DFT results

1. hexagonal close-packed Tc: PBE length of lattice vector a 2.750 Å, lattice parameter c 4.400 Å, crystallographic density D$_x$ 11.29 g/cm3, average nearest-neighbour interatomic distance 2.713 Å [observed: a = 2.729, c = 4.379 Å (hcp), density = 11.5 g/cm³ (hexagonal, 293.15 K)]